| compound | space group | system | method | remark | result |
|---|---|---|---|---|---|
| baddeleyite-type hafnium oxide | - | interstitial N atom paired with Sn incorporated on the Hf sublattice (N_i–Sn_Hf), charge +2, spin 1/2, about C1 symmetry, nucleus: Hf with 7 O at 2.02 to 2.24 Å and 1 N at 2.60 Å, 2.6 Å from the atom with the most spin | r²SCAN on HSE06 geometries | - | N↑ − N↓ in the atom's Voronoi cell 0.002 electrons |
| non-crystalline In-Zn oxide of metal composition In:Zn = 1:2 | - | O atom (bonded to 2 In and 2 Zn; 3.82 Å from the defect) at interstitial H (charge -1; as a hydroxyl; nearest metals Zn at 2.4 Å, Zn at 2.4 Å, Zn at 2.4 Å, Zn at 2.4 Å and In at 2.5 Å) | LAK on r²SCAN geometries | such values missed their lab check; a learned potential made the glass; it may ionize in a larger cell; metals trap two of the electrons, and in HSE06 such forms are almost never as stable as charge +1 | ¹⁷O quadrupole coupling C_Q (eQV_zz/h) -1.97 MHz |
| MgZn7Se8 | F-43m | interstitial Pd, an ordered alloy | r²SCAN | the spin is unsure; a lower state may be missing | number of unpaired electrons in the +2 charge state 2; number of unpaired electrons in the +1 charge state 1; number of unpaired electrons in the 0 charge state 0.0; Pd local moment for q = +2 (PAW sphere) 0.82 Bohr magnetons; Pd local moment for q = +1 (PAW sphere) 0.53 Bohr magnetons |
| CH3 adsorbed on Mo(110) precovered with 1.1 PhMe per nm² | - | simulation cell of 1.75 nm² in the surface plane | rev-vdW-DF2 | - | Bader net charge Q_ads -0.54 e; ΔWF on adsorption -0.12 eV; highest harmonic vibrational frequency of the adsorbate 2835 cm⁻¹ |
| hydroxylated β-Ga2O3(010) (5.8 terminal OH/nm², 5.8 bridging OH/nm²) | - | surface O atom (bonded to H and Ga, and to Hf of the adsorbate; 0.1 Å below the adsorbate-free surface's top heavy atom; one of 2 alike) beside reacted Hf(NMe2)4 (turned into C8H26HfN4 (with H2 from the slab, on O)), areal coverage of 0.73 per square nanometer | r²SCAN ΔSCF on r²SCAN+rVV10 geometries | its lab check passed, but had no case like this; other products may be lower | EB(O 1s) (adsorbate-free surface E_vac = 0, calibrated to one experimental line) 537.02 eV; oxygen 1s core-electron binding energy shift (ΔCEBE) from the same level in the substrate 1.28 eV; O 1s CLS in the initial-state approximation, relative to the substrate peak 0.59 eV; final-state contribution to the O 1s core-level shift relative to the substrate peak 0.69 eV |
| cluster of 2 cobalt atoms on the (101) face of α-cristobalite SiO2 bearing 4.9 silicon-hydrogen bonds per square nanometer | - | non-reacted adsorption configuration | HSE06+D3(BJ)//r²SCAN+rVV10 | the same calculation in r2SCAN+rVV10 missed its lab check; rests on an intact structure that is metastable against reacting with the surface; the flat form may be barely stable, or a saddle | E_upright/heaped − E_flat 0.16 eV |
| loss of one F atom from adsorbed CF2O to the Rh(100) surface, leaving CFO* and F* | - | - | optB88-vdW//rev-vdW-DF2 | not checked against measurements | reaction energy with each species adsorbed separately -0.92 eV |
| cassiterite (tin dioxide) | - | Ag incorporated on the Sn sublattice (Ag_Sn), charge 0, spin 1/2, about C2h symmetry, nucleus: Sn with 6 O at 2.02 to 2.07 Å, 3.21 Å from the atom with the most spin, mean of 2 alike | PBEsol on HSE06 geometries | the isotropic part lacks core polarization | isotropic ¹¹⁹Sn hyperfine coupling constant A_iso 120 MHz; A_dip(¹¹⁹Sn) (A∥ = A_iso + 2A_dip) -4.57 MHz |
| dinickel silicide | Pnma | W diffusing by the vacancy mechanism, at a Ni lattice site with a paired Ni vacancy, cell axes ordered b < a < c | r²SCAN | - | Bader atomic charge of tungsten in the transition-state configuration 0.43 e; magnetic moment of W at the transition state 0 Bohr magnetons; V_rel (saddle point) 7.8 Å^3; nearest tungsten-silicon distance at the transition state 2.41 Å; nearest tungsten-nickel distance at the transition state 2.59 Å |
| non-crystalline In-Ga oxide of metal composition In:Ga = 3:1 | - | O atom (bonded to 2 In and 1 Ga; 3.48 Å from the defect) at an O vacancy holding one H (charge +1; as H on metal; the missing O was bonded to 4 In; nearest metals In at 2.0 Å, In at 2.2 Å, In at 2.4 Å, In at 2.6 Å and In at 3.3 Å) | r²SCAN | not checked against measurements; a learned potential made the glass; without the cell's charged background, about 0.2 eV higher per unit of positive charge; with the core hole its sign may differ | initial-state O 1s binding energy relative to the average for oxygen in the defect-free film -0.11 eV; initial-state oxygen 1s core-electron binding energy minus that of the same atom without the defect 0.09 eV |
| Si(111) with a full monolayer of CH3 in on-top sites | - | O atom (in HO2Ru; bonded to Ru) of reacted RuO4 (split into HORu (with H from the slab, on C) and 3 × O (on Si)), areal coverage of 0.87 per square nanometer | PBEsol ΔSCF on r²SCAN+rVV10 geometries | its lab check passed, but had no case like this; other products may be lower; less sure, as electrons probably drifted into a level that the hole pulls down | EB(O 1s) (adsorbate-free surface E_vac = 0, calibrated to one experimental line) 533.94 eV |
| pristine Cu(111) | - | one impact of a neutral 5 eV Cl atom, normal incidence, impact line 0.71 Å from one top Cu atom and 1.90 Å from another top Cu atom, slab at 0 K | PBEsol on r²SCAN geometries | not checked against measurements; one trajectory, not a mean | ΔE_lasting = E(relaxed slab with Cl) + E(whatever left it, at rest) − E(untouched slab) − E(free Cl) -3.52 eV |
| ferroelectric Pca2_1 Hf0.5Zr0.5O2(001) film sandwiched between W(110) electrodes under short-circuit conditions | - | 8 cation planes thick, ordered alloy, bcc W strained to fit the film, abrupt single-domain model, polarization counted from cubic fluorite, with 1/2 O removed for each outermost cation at its top interface, at the top electrode | RPBE on r²SCAN+rVV10 geometries | the same calculation in r2SCAN+rVV10 missed its lab check; includes any change in the interface's bonding | change in electron barrier height on polarisation reversal (pointing away from the electrode minus towards it) 0.36 eV |
| product complex of the gas-phase ligand exchange Sc(Me-amd)Cp2 + AlCl3 → ScCp2Cl + Al(Me-amd)Cl2 | - | singlet; Me-amd: N,N'-dimethylacetamidinate | ωB97X-D3(BJ) | - | Al-N bond distance (bond that forms during the reaction) 1.92 Å; Mayer bond index of the Al-N bond that the reaction creates 1.39 |
| single-layer HfOCl2 with the NbOI2-type structure | - | initialized with a polar distortion and relaxed | r²SCAN | not checked against measurements; it has no polar well | lattice parameter along the M–O–M chain direction 3.931 Å; lattice constant along the halogen-bridged axis 7.430 Å; geometric thickness (between the outermost planes of atomic centers) 3.48 Å; metal dimerization d_long − d_short across the halogen bridges 0.000 Å |
| cubic Y2O3 | Ia-3 | Co on Y's site, on the Y site with 6 O neighbours at a mean 2.28 Å, net spin 4 μB at charge 0 and 3 μB at charge -1 | r²SCAN | the carrier changes its orbital on the way; a real capture probably passes through an excited state; such barriers missed their lab check, and real ones can be far lower | classical barrier to electron trapping by the defect in charge state 0, from configuration-coordinate curves 0.91 eV; activation barrier for capture of an electron at charge 0, Marcus model 0.93 eV |
| rutile germanium dioxide | - | Ir incorporated on the Ge sublattice (Ir_Ge), spin state with total moment 2 μB for defect charge +1 and 1 μB for defect charge 0 | HSE | such barriers missed their lab check, and real ones can be far lower | classical barrier to electron trapping by the defect in charge state +1, from configuration-coordinate curves 0.87 eV; activation barrier for capture of an electron at charge +1, Marcus model 0.88 eV; ΔEb for hole capture, q = 0 (classical, from potential energy curves along the configuration coordinate) 0.19 eV; Marcus barrier for hole capture in charge state 0 0.18 eV |
| a single B adatom on W(110) | - | - | RPBE | not checked against measurements | adsorption energy relative to the free atom (negative = bound) -6.089 eV |
| amorphous In-Ga oxide (In:Ga = 1:2) | - | O atom (bonded to 2 In and 1 Ga; 3.83 Å from the defect) at an O vacancy holding one H (charge -1; as H on metal; the missing O was bonded to 3 Ga; nearest metals Ga at 2.0 Å, Ga at 2.0 Å, Ga at 2.6 Å, In at 3.2 Å and Ga at 3.3 Å) | HSE06 on r²SCAN geometries | such values missed their lab check; a learned potential made the glass; metals trap two of the electrons, and in HSE06 such forms are almost never as stable as charge +1 | ¹⁷O quadrupole coupling C_Q (eQV_zz/h) 5.24 MHz |
| otherwise clean GaAs(001)-β2(2×4) surface | - | reaction SiH3* → SiH2* + H* (decomposition of an adsorbed fragment; the group's H moves to a surface As atom that is three or more bonds from its site, and its Si atom bonds to a surface Ga atom that is two bonds from its site) at a threefold atom at the trench's edge and the dimer atom that it bears (Ga-SiH3 and As-H), 2.55 nm² slab cell | transition-state theory on r²SCAN+rVV10 | this method missed its lab check on barriers | log10 of the rate constant in s⁻¹ at 400 °C -0.1; log10 of the rate constant in s⁻¹ at 550 °C 2.1; log10 of the rate constant in s⁻¹ at 700 °C 3.7 |
| parallel bilayer of GaSe-type AlSe on ZrS2 in AbC BccB stacking | - | stacking sequence read from the bottom up, capital letters denote anions, lattice-matched by strain | rev-vdW-DF2 | not checked against measurements; sensitive to the choice of valence shells | energy relative to AbC AbbA stacking 16.66 meV per unit cell; vertical separation between the closest atomic planes of neighboring layers 3.162 Å |
| amorphous In-Ga-Zn oxide (In:Ga:Zn = 2:1:1) | - | In atom (neighbours O at 2.06, 2.09, 2.14, 2.16 and 2.40 Å; nearest metal Zn at 3.26 Å; 3.02 Å from the defect) at interstitial H (charge +1; as a hydroxyl; nearest metals Zn at 2.6 Å, In at 2.7 Å, In at 3.0 Å, In at 3.0 Å and In at 3.0 Å) | r²SCAN | not checked against measurements; a learned potential made the glass; includes a lasting rearrangement of the glass; without the cell's charged background, about 0.2 eV higher per unit of positive charge; with the core hole its sign may differ | initial-state In 1s binding energy relative to the average for indium in the defect-free film 0.12 eV; initial-state indium 1s core-electron binding energy minus that of the same atom without the defect 0.37 eV |
| gaseous CH2FBr | - | name: bromofluoromethane | binary-encounter-Bethe (BEB) theory on G0W0 levels//ωB97X-D3(BJ) | not checked against measurements | electron-impact total ionization cross section (TICS) at 12 eV 0.232 Å²; electron-impact total ionization cross section (TICS) at 15 eV 1.12 Å²; electron-impact total ionization cross section (TICS) at 20 eV 2.69 Å²; electron-impact total ionization cross section (TICS) at 30 eV 5.10 Å²; electron-impact total ionization cross section (TICS) at 50 eV 7.17 Å²; electron-impact total ionization cross section (TICS) at 70 eV 7.67 Å² |
| wurtzite aluminum nitride | - | O incorporated on the N sublattice paired with C incorporated on the N sublattice (O_N–C_N), charge -1, spin 1/2, about Cs symmetry, nucleus: Al with 4 N at 1.87 to 1.90 Å, 3.13 Å from the atom with the most spin, mean of 2 alike | PBEsol on HSE06 geometries | this charge is never the stable one; the isotropic part lacks core polarization | a_iso(²⁷Al) 35.3 MHz; b(²⁷Al) = (A∥ − A_iso)/2 1.01 MHz |
| ZrO2 (polar orthorhombic Pca2₁) doped with Tb on 12.5% of the cation sublattice and charge-balanced by vacancies on 3.12% of O sites | - | stress-free, one Zr28Tb4O62 SQS, monodomain, 1 = long axis, 3 = polarization direction with fluorite as the nonpolar reference | r²SCAN+rVV10 | not checked against measurements; a more distorted form of the stress-free polar phase is lower | piezoelectric modulus e33 -1.11 C/m2; piezoelectric modulus e31 -0.20 C/m2; piezoelectric modulus e32 -1.24 C/m2; piezoelectric modulus e15 0.04 C/m2; piezoelectric modulus e24 0.82 C/m2 |
| gaseous CoCp(NMe3) | - | name: (cyclopentadienyl)(trimethylamine)cobalt | ωB97M-V//ωB97X-D3(BJ) | - | multiplicity of the electronic ground state 3 |
| trivalent Si (one dangling bond, neighbors Ge, O and Si) near the interface between SiO2 and (001)-oriented Si0.5Ge0.5 epitaxially strained to Si | - | 0.7 Å into the Si0.5Ge0.5 from interface 2, total charge -1, reaction: Si-H + H in a bond of the channel → bare Si + H2 | HSE | one path at one site in one model; the bonds that change differ from those named; the products have a lower arrangement; this method missed its lab check | energy of the final state relative to the neutral dangling bond alone, H2 in the gas and an electron at the conduction edge of Si0.5Ge0.5 0.67 eV |
| single adatom of W at a step of type A (square microfacet) on Os(0001) | - | - | transition-state theory on RPBE with r²SCAN+rVV10's prefactor | the same calculation in r2SCAN+rVV10 missed its lab check on barriers | k_terrace per path for hopping (T = 25 °C) 1.9 s⁻¹; k_terrace per path for hopping (T = 100 °C) 520 s⁻¹; k_terrace per path for hopping (T = 250 °C) 310000 s⁻¹; k_terrace per path for hopping (T = 400 °C) 1.1e+07 s⁻¹ |
| diffusion of the interstitial H along the coincidence interface of tetragonal MoSi2(110) with β-Si3N4(0001) | - | 3:1 lattice match, 29.9° rotation, strains of 3.1% and 2.8% in Si3N4 | RPBE | the same calculation in r2SCAN missed its lab check; an idealized interface; some host atoms leave their sites in the lowest form | [-111] migration barrier 1.38 eV; activation energy for in-plane migration normal to [-111] 1.38 eV; lowest-direction migration energy relative to bulk 1.02 eV; migration barrier in the easiest direction minus the bulk's, plus the segregation energy -0.78 eV |
| amorphous In-Ga-Zn oxide (In:Ga:Zn = 2:1:2) | - | O atom (bonded to 1 In and 2 Ga; 3.09 Å from the defect) at an O vacancy (charge +2; the missing O was bonded to 2 In, 1 Ga and 1 Zn; nearest metals Zn at 2.0 Å, Ga at 2.5 Å, In at 2.6 Å, In at 2.7 Å and Ga at 2.8 Å) | LAK on r²SCAN geometries | such values missed their lab check; a learned potential made the glass | ¹⁷O quadrupole coupling C_Q (eQV_zz/h) 5.90 MHz |
| amorphous In-Ga-Zn-O (In:Ga:Zn = 2:3:1) | - | Ga atom (bonded to 5 O at 1.89 to 2.19 Å), defect-free quenched configuration #5 | HSE06 on r²SCAN geometries | such values missed their lab check; a learned potential made the glass | ⁷¹Ga quadrupolar coupling constant C_Q -7.7 MHz |
| interstitial Zr in a-SiN:H with 20 at.% H | - | q = +3, average of the lowest-energy sites of the cells | r²SCAN | the glass is a bond-switching model | net atomic charge of Zr from Bader analysis 2.04 e; N↑ − N↓ 1 Bohr magnetons |